Simulation summary

crystal & space group & system & method & remark & net spin magnetization integrated over the cell [μB] & maximum spin magnetic moment on a single atom [μB] \\
\hline
K4CdCl6 & R-3c & neutral K vacancy (6-fold site), 44-atom cell & DFT (r2SCAN) & - & 1 & 0.060 \\
Co1 H6 La1 & R$\bar{3}$m, #166 & Zr atom occupying a La lattice site (Zr$_{\mathrm{La}}$), 1 in 4 & DFT-PBEsol & doubtful & 0.333 & 0.064 \\